crystal	case	functional	remark	formation energy (charge -2) [eV]
interstitial O in amorphous InGaZnO4 of low density (5.24 g/cm³)	at a site where it rests at charge 0 as a peroxide ion, with O bonded to Ga at 1.89 Å, Zn at 2.11 Å, and O bonded to Ga at 1.93 Å, Zn at 2.18 Å, Fermi level at the conduction band minimum, against ½O2	r2SCAN	a learned potential made the glass; not checked against measurements, and a related check on crystals missed; one site in one model; includes a lasting rearrangement of the glass	-1.40